DFT results

MoOCl<sub>3</sub> adsorbed on Mo(110) with a precoverage of 7.1 CH<sub>3</sub> nm⁻², 1.12 nm² cell
functional: r2SCAN+rVV10//rev-vdW-DF2
remark: the same calculation in rev-vdW-DF2 missed its lab check on clean surfaces; the layer rearranges into a higher form than its reference, and a lower one may exist; an adsorbed state may be short-lived; it may split as it lands
change in adsorption energy relative to the clean surface (positive = weaker binding): 2.66 eV

C<sub>2</sub>H<sub>5</sub> adsorbate on Ru(0001) with a preadsorbed chd density of 1.9 nm⁻², 1.59 nm² cell, chd: 1,3-cyclohexadiene
functional: optB88-vdW//rev-vdW-DF2
remark: the same calculation in rev-vdW-DF2 missed its lab check on clean surfaces; the clean surface's cell may differ in width
change in adsorption energy relative to the clean surface (positive = weaker binding): 0.12 eV

H adsorbed as a single atom on Ir(111) carrying 2.5 CH3C(NCH3)2 fragments/nm², 1.61 nm² cell, Me-amd: N,N'-dimethylacetamidinate
functional: r2SCAN+rVV10//rev-vdW-DF2
remark: the same calculation in rev-vdW-DF2 missed its lab check on clean surfaces; the clean surface's cell may differ in width
change in adsorption energy relative to the clean surface (positive = weaker binding): 0.01 eV

HI/Rh(111) (methylcyclopentadienyl precoverage 1.9 nm⁻²), 1.57 nm² cell
functional: optB88-vdW//rev-vdW-DF2
remark: the same calculation in rev-vdW-DF2 missed its lab check on clean surfaces; a bond is so stretched that an adsorbate may be little more than its pieces; includes a transfer of charge that depends on the cell, and is probably overstated; an adsorbed state may be short-lived; the clean surface's cell may differ in width
change in adsorption energy relative to the clean surface (positive = weaker binding): -0.03 eV